Calculated properties

Crystal; Case; Method; Remark; Quadrupole coupling C_Q of ¹⁷O [MHz]
low-density a-InGaZnO₄ model with ρ = 5.24 g·cm⁻³; "O atom (bonded to 1 In, 1 Ga and 1 Zn; 3.04 Å from the defect) at an O vacancy (charge +2; the missing O was bonded to 1 In, 1 Ga and 1 Zn; nearest metals In at 2.2 Å, Zn at 2.2 Å, Ga at 2.8 Å, Zn at 3.1 Å and In at 3.5 Å)"; LAK on r²SCAN geometries; "such values missed their lab check; a learned potential made the glass; includes a lasting rearrangement of the glass"; 4.82